| compound | space group | method | largest coupling of a shear thickness vibration [%] | largest transverse coefficient e31,f of a clamped film [C/m²] | largest harvesting figure e31,f²/ε [GPa] |
|---|---|---|---|---|---|
| monoclinic BiSb(BO3)2 | #7 | r²SCAN | 21.7 | 0.90 | 7.1 |